Calculated properties

| compound | system | theory | remark | base-10 logarithm of the per-site reverse rate constant in s⁻¹ at 300 °C and unit coverages |
|---|---|---|---|---|
| H-elimination step SiH3N(C(CH3)(NCH3))(CH3)(ad) → SiH2N(C(CH3)(NCH3))(CH3)(ad) + H(ad) on Ru(0001) | - | harmonic transition-state theory on r²SCAN+rVV10//rev-vdW-DF2 | the same calculation in rev-vdW-DF2 missed its lab check on barriers; it probably has a faster way to split; no saddle, as the path falls straight to the products; a reactant or product has no intact minimum | 6.0 |
| the reaction SiF4* → SiF3* + F* on Si-terminated tetragonal MoSi2(112) precovered with 7.3 Si per nm² | 1.24 nm² cell | harmonic transition-state theory on RPBE//rev-vdW-DF2 | the surface itself rearranges; the layer rearranges into a lower form than its reference; the search may have missed a lower arrangement of the layer | -0.5 |